Formula, Space group, Functional, Result
Al4 As4 Ga1 In1 P2, C2/m, PBEsol, average distance between Ga and its 6 nearest neighbours 2.653 angstrom; average distance between In and its 6 nearest neighbours 2.765 angstrom
Ga1 In3 La4 O12, P-1, HSE06, average distance between Ga and its 6 nearest neighbours 2.035 angstrom